Computed values

CuAl2-type NiTa2 | PBEsol+DMFT | largest long-lived d-shell local moment in the paramagnetic state: 0.048 μB | largest instantaneous d-shell moment m_inst: 1.083 μB | quasiparticle mass renormalization: 1.052